Calculated properties

We ran DD-r2SCAN on a technetium-on-titanium substitution (Tc_Ti) in tetragonal strontium titanate (space group I4/mcm, tetragonal) (net spin 3 μB at charge 0 and 2 μB at charge -1) (remark: depends on the cell's size; may include a distortion of the host itself; such values missed their lab check) and found that its vertical electron photoionization energy of the defect in charge state -1 is 0.85 eV and its vertical emission energy for radiative capture of a hole by the defect in charge state -1 is 2.90 eV.
We ran HISS on a technetium-on-silicon substitution (Tc_Si) in low quartz (silica) (net spin 3 μB at charge -2 and 4 μB at charge -3, in a metastable form at charge -2) (remark: an unsure charge correction; such values missed their lab check) and found that its vertical electron photoionization energy of the defect in charge state -3 is 2.60 eV and its vertical emission energy for radiative capture of a hole by the defect in charge state -3 is 6.37 eV.
When a hydrogen interstitial (Hᵢ) in alpha-quartz germanium dioxide (net spin 1 μB at charge 0 and 0 μB at charge -1) is calculated with HISS (remark: one charge is never the lowest (negative U); such values missed their lab check), the vertical electron photoionization energy of the defect in charge state -1 is 4.66 eV and the vertical emission energy for radiative capture of a hole by the defect in charge state -1 is 2.25 eV.
We ran HISS on a zirconium-on-magnesium substitution (Zr_Mg) in magnesium oxide (net spin 1 μB at charge +1 and 2 μB at charge 0) (remark: such values missed their lab check) and found that its vertical electron photoionization energy of the defect in charge state 0 is 2.54 eV and its vertical emission energy for radiative capture of a hole by the defect in charge state 0 is 5.27 eV.
When Au on Si's site next to interstitial Si in diamond cubic Si (space group Fd-3m) (net spin 1 μB at charge 0 and 0 μB at charge -1, in a metastable form at charge 0) is calculated with r²SCAN (remark: it has rearranged away from the named sites; one charge is never the lowest (negative U); such energies were too low in their lab check), the vertical hole photoionization energy of the defect in charge state 0 is 0.77 eV.
We ran HSE06 on a pair made of a magnesium-on-hafnium substitution and a hydrogen interstitial (Mg_Hf–Hᵢ) in ordered Hf₀.₅Zr₀.₅O₂ (space group Pc, monoclinic) (net spin 1 μB at charge +2 and 0 μB at charge +1, in a metastable form at charge +1) (remark: the host also self-traps holes; such energies were too low in their lab check) and found that its vertical hole photoionization energy of the defect in charge state +2 is 1.93 eV.
We ran HSE06 on a silicon-on-lanthanum substitution (Si_La) in hexagonal lanthanum oxide (net spin 1 μB at charge 0 and 0 μB at charge -1, in a metastable form at charge -1) (remark: one charge is never the lowest (negative U); depends on the cell's size; such energies were too low in their lab check) and found that its vertical electron photoionization energy of the defect in charge state -1 is 1.13 eV.
We ran HSE06 on a copper-on-silicon substitution (Cu_Si) in zinc-blende Si₀.₅Ge₀.₅ (an ordered alloy, net spin 1 μB at charge -2 and 0 μB at charge -3) (remark: such energies were too low in their lab check) and found that its vertical electron photoionization energy of the defect in charge state -3 is 0.17 eV and its vertical emission energy for radiative capture of a hole by the defect in charge state -3 is 0.92 eV.
We ran HSE06 on a nickel-on-titanium substitution (Ni_Ti) in rutile titanium dioxide (net spin 0 μB at charge 0 and 1 μB at charge -1) (remark: the same atoms are lower as another defect; the spin is unsure; a lower electronic state was found; depends on the cell's size; the host also self-traps holes; such energies were too low in their lab check) and found that its vertical hole photoionization energy of the defect in charge state 0 is 1.52 eV.
We ran DD-r2SCAN on Zn on Zr's site in monoclinic ZrO2 (space group P21/c) (net spin 2 μB at charge +2 and 1 μB at charge +1) (remark: the same atoms are lower as another defect; one charge is never the lowest (negative U); the host also self-traps holes; such values missed their lab check) and found that its vertical hole photoionization energy of the defect in charge state +2 is 2.53 eV.
We ran r²SCAN on a pair made of an iron-on-gallium substitution and a nitrogen self-interstitial (Fe_Ga–Nᵢ) in gallium nitride (net spin 4 μB at charge 0 and 3 μB at charge -1) (remark: such energies were too low in their lab check) and found that its vertical electron photoionization energy of the defect in charge state -1 is 0.59 eV and its vertical emission energy for radiative capture of a hole by the defect in charge state -1 is 1.78 eV.
When a pair made of a magnesium-on-gallium substitution and a gallium monovacancy (Mg_Ga–V_Ga) in beta-gallium oxide (space group C2/m, monoclinic) (on the Ga site with 4 O neighbours at a mean 1.84 Å and the Ga site with 4 O neighbours at a mean 1.84 Å, net spin 2 μB at charge +2 and 1 μB at charge +1) is calculated with HSE06 (remark: the same atoms are lower as another defect; the host also self-traps holes; such energies were too low in their lab check), the vertical hole photoionization energy of the defect in charge state +2 is 2.00 eV.
When a platinum interstitial (Ptᵢ) in corundum (alumina) (net spin 0 μB at charge 0 and 1 μB at charge -1, in a metastable form at charge 0) is calculated with r²SCAN (remark: one charge is never the lowest (negative U); such energies were too low in their lab check), the vertical electron photoionization energy of the defect in charge state -1 is 3.10 eV and the vertical emission energy for radiative capture of a hole by the defect in charge state -1 is 4.05 eV.
When a ruthenium-on-zinc substitution (Ru_Zn) in zinc oxide (net spin 5 μB at charge +1 and 4 μB at charge 0) is calculated with HSE06 (remark: such energies were too low in their lab check), the vertical electron photoionization energy of the defect in charge state 0 is 1.19 eV and the vertical emission energy for radiative capture of a hole by the defect in charge state 0 is 1.36 eV.
We ran HISS on interstitial F next to interstitial H in bixbyite In2O3 (space group Ia-3) (net spin 1 μB at charge +1 and 0 μB at charge 0) (remark: the host also self-traps holes; such values missed their lab check) and found that its vertical hole photoionization energy of the defect in charge state +1 is 1.97 eV.
When Al on C's site next to interstitial H in C (space group Fd-3m) (net spin 1 μB at charge -1 and 0 μB at charge -2) is calculated with r²SCAN (remark: the pair isn't bound at some charges; such energies were too low in their lab check), the vertical electron photoionization energy of the defect in charge state -2 is 0.22 eV and the vertical emission energy for radiative capture of a hole by the defect in charge state -2 is 4.14 eV.
When Al on Si's site next to C on Si's site in beta-Si3N4 (space group P63/m) (net spin 0 μB at charge -1 and 1 μB at charge -2) is calculated with DD-r2SCAN (remark: the pair isn't bound at some charges; such values missed their lab check), the vertical electron photoionization energy of the defect in charge state -2 is 3.29 eV and the vertical emission energy for radiative capture of a hole by the defect in charge state -2 is 3.66 eV.
We ran HSE06 on a pair made of a boron-on-carbon substitution and a hydrogen interstitial (B_C–Hᵢ) in 4H-silicon carbide (on the quasi-cubic site of C, net spin 1 μB at charge -1 and 0 μB at charge -2) (remark: one charge is never the lowest (negative U); the pair isn't bound at some charges; such energies were too low in their lab check) and found that its vertical electron photoionization energy of the defect in charge state -2 is 1.82 eV and its vertical emission energy for radiative capture of a hole by the defect in charge state -2 is 1.32 eV.
When In on Ge's site next to In on Ge's site in diamond-cubic Ge (space group Fd-3m) (net spin 1 μB at charge -1 and 0 μB at charge -2) is calculated with HSE06 (remark: the pair isn't bound at some charges; such energies were too low in their lab check), the vertical electron photoionization energy of the defect in charge state -2 is 0.33 eV, the vertical emission energy for radiative capture of a hole by the defect in charge state -2 is 0.46 eV and the vertical hole photoionization energy of the defect in charge state -1 is 0.76 eV.
When a chlorine-on-oxygen substitution (Cl_O) in cubic yttrium oxide (space group Ia3̄, cubic) (net spin 0 μB at charge +1 and 1 μB at charge 0) is calculated with DD-r2SCAN (remark: such values missed their lab check), the vertical electron photoionization energy of the defect in charge state 0 is 2.57 eV.
We ran HISS on W on Al's site in wurtzite AlN (space group P63mc) (net spin 4 μB at charge -1 and 5 μB at charge -2) (remark: such values missed their lab check) and found that its vertical electron photoionization energy of the defect in charge state -2 is 1.97 eV and its vertical emission energy for radiative capture of a hole by the defect in charge state -2 is 4.65 eV.
We ran DD-r2SCAN on a pair made of a magnesium-on-hafnium substitution and a hydrogen interstitial (Mg_Hf–Hᵢ) in monoclinic hafnium oxide (net spin 1 μB at charge -2 and 0 μB at charge -3, in a metastable form at charge -2) (remark: one charge is never the lowest (negative U); the pair isn't bound at some charges; such values missed their lab check) and found that its vertical electron photoionization energy of the defect in charge state -3 is 4.77 eV.
We ran DD-r2SCAN on a pair made of a silicon-on-arsenic substitution and an arsenic monovacancy (Si_As–V_As) in gallium arsenide (net spin 0 μB at charge 0 and 1 μB at charge -1) (remark: one charge is never the lowest (negative U); such values missed their lab check) and found that its vertical electron photoionization energy of the defect in charge state -1 is 0.67 eV and its vertical emission energy for radiative capture of a hole by the defect in charge state -1 is 0.67 eV.
When a sulfur monovacancy (V_S) in zinc-blende ZnS (net spin 0 μB at charge 0 and 1 μB at charge -1) is calculated with DD-r2SCAN (remark: such values missed their lab check), the vertical electron photoionization energy of the defect in charge state -1 is 1.51 eV and the vertical emission energy for radiative capture of a hole by the defect in charge state -1 is 2.43 eV.
When indium on the phosphorus site (In_P) in indium phosphide (net spin 1 μB at charge -1 and 0 μB at charge -2) is calculated with r²SCAN (remark: one charge would lose its carrier to a band; such energies were too low in their lab check), the vertical electron photoionization energy of the defect in charge state -2 is 0.16 eV and the vertical emission energy for radiative capture of a hole by the defect in charge state -2 is 0.87 eV.